Simulation summary

MACE-MPA-0 (machine-learned potential) predicts that Ca$_{4}$Se$_{3}$O (Pm$\bar{3}$m) has an elastic-constant Debye temperature T$_{D}$ of 357.5 K.
MACE-MPA-0 (machine-learned potential) predicts that Si$_{3}$GeN$_{4}$O$_{2}$ (P1) has an elastic-constant Debye temperature T$_{D}$ of 704.1 K.